| crystal | system | functional | zero-point vibrational energy [eV] | harmonic wavenumber of the lowest-frequency vibration [cm⁻¹] | highest vibrational frequency in the harmonic approximation [cm⁻¹] |
|---|---|---|---|---|---|
| gaseous RuCl2(NH2)⁻ | triplet, anion of: amidodichlororuthenium | ωB97X-D3(BJ) | 0.745 | 78 | 3637 |